Simulation summary

Compound	Case	Functional	Remark	A_iso(⁵³Cr) [MHz]	Anisotropic hyperfine constant b of ⁵³Cr (A∥ = a + 2b) [MHz]
zinc-blende SiGe	Cr_Si, an ordered alloy, charge 0, spin 1, about Td symmetry, nucleus: Cr with 4 Ge at 2.48 Å, part of the defect and with the most spin	r²SCAN on HSE06 geometries	transition-metal guests' couplings missed their lab check; may be spin-contaminated; the orbital term is left out, and may be large; in a test radical the isotropic part was over 25% off the all-electron value	-8.63	0.00